* rocksalt-structured AlN with 37.5% of its cation sites taken by Mg and 12.5% by W, stress-free, one quasi-random Al24Mg18W6N48 cell: DFT (PBEsol) (remark: not checked against measurements) unit-cell parameter a 4.201 Å